DFT results

crystal & space group & theory & net spin moment [μB/atom] \\
\hline
Li$_{2}$MgCdHfO$_{5}$ & P1 & r2SCAN & 0.0 \\
In$_{4}$As$_{2}$Se$_{3}$ & P3m1 & r2SCAN+rVV10 & 0.0 \\
PTO & R$\bar{3}$ & r2SCAN+U+rVV10 & 0.0 \\
TlRuO$_{3}$ & P$\bar{3}$1c & r2SCAN & 0.0 \\
FeGaPo$_{2}$ & P2/c & r2SCAN & 0.0 \\
Hf$_{3}$O$_{5}$ & C2 & r2SCAN & 0.0 \\
copper metasilicate & Pmc2$_{1}$ & r2SCAN+U & 0.0 \\
Co2MnWO6 & R3 & r2SCAN+U & 0.0 \\
Mn$_{2}$TcSi & I4/mmm & r2SCAN & 0.1 \\
Mn$_{4}$Rh$_{2}$Cu$_{2}$N & I4/mmm & r2SCAN & 0.1 \\
CsSrFe3O6 & Pca21 & r2SCAN+U & 0.0 \\
Cu3Zn2O5 & P2/m & r2SCAN & 0.0 \\
Fe$_{4}$Co$_{3}$Ga & P4/mbm & r2SCAN & 2.0 \\
Cr$_{4}$B & P4/mcc & r2SCAN & 0.0 \\
Ga$_{3}$Ge$_{2}$ & P222$_{1}$ & r2SCAN & 0.0 \\
In$_{3}$Mo$_{4}$N$_{8}$ & P6$_{3}$/mmc & r2SCAN & 0.0 \\